Computed values

Task: estimate the r2SCAN result for monoclinic Li2SnGeSeS3 (Cm) (remark: doubtful: the cell and its end members may not have kept one structure).
Answer: energy of mixing from Li2SnGeS4 and Li2SnGeSe4 in the Cm structure 5.346 meV/atom

Q: What does PBEsol give for trigonal SiGe (P3m1)?
A: The energy of formation is 0.02 eV/atom.

Task: estimate the vdW-DF-cx result for trigonal SrLaAg2Sb2 (P-3m1).
Answer: theoretical band gap 0.00 eV

Q: What does r2SCAN give for monoclinic Al3GaO6 (Pc) ([010] axis strained uniaxially by +1%)?
A: The longest distance from O to its first shell of neighbours is 2.136 Å and the mean transverse strain is -0.223 %.

Task: estimate the HSE06 result for zinc-blende beryllium selenide ([001]–[110] shear strain: +2.25%).
Answer: theoretical smallest direct gap 5.233 eV
Experiment gives unstrained BeSe (zincblende, F-43m) a smallest direct gap of 5.5 eV (direct gap at zone centre).

Q: What does r2SCAN+D3(BJ) give for trigonal Sn3PtS6Se2 (P3m1) ([11-20] axis strained uniaxially by +2.4%)?
A: The lowest optical phonon at the zone centre (negative if imaginary) is 16.24 cm⁻¹.

Q: What does HSE06 give for A7 elemental antimony (-0.5% (11-20) biaxial strain)?
A: The lowest optical phonon at the zone centre (negative if imaginary) is 126.8 cm⁻¹.

Task: estimate the r2SCAN result for monoclinic Ga2Al2N3As (Cm) (remark: without LO-TO splitting).
Answer: top optical phonon 664 cm-1

Task: estimate the PBEsol result for trigonal EuMn2P2 (P-3m1) (lattice fixed to that of EuMn2As2).
Answer: net moment 2.22 μB/atom

Task: estimate the WC result for TiPt2Ni (P4/mmm) (on the lattice of ZrPt2Ni).
Answer: net moment 0.00 μB/atom

Task: estimate the PBEsol result for rhombohedral HfZrCrMo3 (R3m).
Answer: energy of formation -0.11 eV/atom

Task: estimate the PBEsol result for rhombohedral In3Al2Sb2As3 (R3m).
Answer: volume 28.5 Å³/atom

Task: estimate the HSE06 result for brownmillerite-type Ca2Co2O5 (Ima2) (remark: not the ground state).
Answer: theoretical band gap 0.00 eV

Task: estimate the HSE06+D3 result for YHBr2 (P63/mmc) (+1.2% biaxial strain in the (0001) plane).
Answer: theoretical band gap 4.68 eV

Task: estimate the PBEsol+SOC result for rhombohedral LiThNSe (R-3m) (remark: doubtful: it includes the strain energy of another functional's geometry).
Answer: energy of formation -1.70 eV/atom

Q: What does rVV10 give for tetragonal Ti2Ge (I4/mmm) (remark: doubtful: it includes the strain energy of another functional's geometry)?
A: The energy relative to the P-62m structure is 29.06 meV/atom.